Formula; Case; Theory; Remark; Defect level (+1/0) above EV of a-In₃GaZn₂O₈ [eV]; Trap level (+1/0) below EC of a-In₃GaZn₂O₈ [eV]; Defect level (+1/0) above EV of a-Al₂O₃ [eV]; Trap level (+1/0) below EC of a-Al₂O₃ [eV]
Al on In's site near the interface of amorphous Al2O3 on amorphous In3GaZn2O8; 0.1 Å into the amorphous Al2O3 from interface 1, at a site bonded to 5 O; DFT-HSE06; "one site in one model; a metastable level; the glass itself may hold the carrier; this method missed its lab check"; 0.78; 1.48; 0.61; 4.83